At the sX-LDA level, an ordered In<sub>0.5</sub>Al<sub>0.5</sub>Bi(110) slab (space group I-42d) (7.0 Å thick film) shows a computed band gap of 0.19 eV.
At the PBEsol level, the (001) surface of Ni2SeTe2 (space group P-1) (5.0 Å film) shows a computed band gap of 0.00 eV.
At the HSE06 level, La<sub>3</sub>RhIn<sub>3</sub>Sn<sub>2</sub> (space group P-62m) shows a computed band gap of 0.00 eV.
At the sX-LDA level, a slab model of the (11-20) surface of ZnAlPS (slab thickness of about 13 Å, indexed in the ordered cell, P atoms nearest the surface replaced with As) shows a computed band gap of 2.15 eV.
According to HSE06, the (100) surface of ScRh2Si2 (space group I4/mmm) (3.9 Å film) has a computed band gap of 0.00 eV.
At the GAM level, Mo<sub>6</sub>CoIr (space group Pm-3) shows a computed band gap of 0.00 eV.
At the HSEsol level, a Rh<sub>3</sub>Si(101) slab (space group I4/mcm) (6.5 Å thick film) shows a computed band gap of 0.00 eV.
According to PBEsol, SrRh3Zn2 (space group P6/mmm) has a computed band gap of 0.00 eV.
According to HISS+SOC, CsCuSe (space group Cmcm) has a computed band gap of 3.04 eV.
According to HSE06, a Ba<sub>4</sub>PbAt<sub>4</sub>(001) slab (space group C2/m) (10.6 Å thick film) has a computed band gap of 0.95 eV.
According to HISS, Hf3TaSiC (space group Aem2) has a computed band gap of 0.00 eV.
At the r2SCAN level, MgAg<sub>2</sub>GeTe<sub>4</sub> (space group I-42m) shows a computed band gap of 0.34 eV.